{"formula": "Si(111), with one H on each top Si atom", "case": "etch step (*Si)SiH2(OH) + HF(g) + H2O(g) → *SiH + H2O(g) + SiH2F(OH)(g) (HF breaking the last Si-Si back bond, with H2O as the proton's relay), 1.15 nm² cell", "xc": "r2SCAN+rVV10", "ZPE correction to Ea (from the adsorbed state) [eV]": 0.00, "zero-point energy correction to the transition-state energy, relative to the separated reactants [eV]": 0.18, "ΔZPE for co-adsorbing both reactant molecules prior to reaction [eV]": 0.19, "ΔZPE of reaction (separated reactants → separated products) [eV]": 0.02}